wurtzite ZnS (P63mc), +1.5% shear strain between [0001] and [1-100]
functional: HSE06
computed band gap: 3.44 eV
lab value: unstrained ZnS (2H, P63mc): band gap 3.91 eV (2 K, gap at Gamma)

La6Ga2NO (#225)
functional: LDA
volume: 23.9 Å³/atom